Computed values

* orthorhombic Ti3GeC(110) (space group Cmcm), t_film = 9.1 Å: DFT (LDA) (remark: doubtful: it includes the strain energy of another functional's geometry) surface energy 2.9 J/m2
* TlHClBr (space group Cm), (010) surface, 10.0 Å film: DFT-r2SCAN (remark: doubtful: it includes the strain energy of another functional's geometry) surface energy 0.1 J/m2
* orthorhombic SrMgSn(010) (space group Pnma), t_film = 9.7 Å: DFT-PBEsol surface energy 0.8 J/m2
* Sc6Ru5Ge (space group Immm), (001) surface, 20.2 Å film: SevenNet-0 (machine-learned potential) surface energy 1.6 J/m2
* Ta2Nb (space group P-3m1), (10-10) surface, 8.0 Å film: WC (remark: doubtful: it includes the strain energy of another functional's geometry) surface energy 2.9 J/m2
* tetragonal La4YGa5(101) (space group P4/mmm), t_film = 7.2 Å: PET-OMat-S (machine-learned potential) surface energy 0.9 J/m2
* rhombohedral LaFe(11-20) (space group R-3m), t_film = 5.9 Å: DFT-r2SCAN (remark: doubtful) surface energy 1.0 J/m2
* triclinic Mg4ZnIn5(100) (space group P-1), t_film = 10.1 Å: DFT-PBEsol surface energy 0.7 J/m2
* monoclinic NaAuSe2(100) (space group P21/c), t_film = 13.6 Å: DFT-PBEsol surface energy 0.3 J/m2
* Y5Bi4S (space group I4/m), (001) surface, 6.1 Å film: HSE03 (remark: doubtful: it includes the strain energy of another functional's geometry) surface energy 0.5 J/m2
* rhombohedral PtNi2Si4(11-20) (space group R-3m), t_film = 9.2 Å: PET-OMat-S (machine-learned potential) surface energy 1.4 J/m2
* MnP-type WP (space group Pnma), (110) surface, 5.6 Å film: DFT-r2SCAN surface energy 2.3 J/m2